DFT results

- InSb2Se3 (P-3m1, trigonal), arsenic-on-antimony substitution (3-fold site), 1 in 12: HSE06+D3(BJ) substitution energy -0.08 eV
- CaNi4Ga6 (P-6m2): hybrid DFT (HSE06) average DOS within approximately ±0.4 eV of the Fermi level 0.298 states/eV per atom